DFT results

| crystal | symmetry | system | theory | remark | W_sep(with Nb) − W_sep(pure) per Nb atom for rigid cleavage [eV] | maximum traction under rigid separation (estimated at the r2SCAN peak-traction opening) [GPa] | relative change in cohesive strength vs. the pure crystal (estimated at the r2SCAN peak-stress separation) [%] |
|---|---|---|---|---|---|---|---|
| Al | Fm-3m, No. 225 | (111) cleavage with Nb replacing Al atoms at the fracture plane, 3.63 Nb atoms/nm² (1 per 4 primitive surface cells), charge-neutral supercell, cleaved between atomic layers 2.30 Å apart | PBEsol on rescaled r2SCAN geometries | not checked against measurements | 0.68 | 14.9 | 22.9 |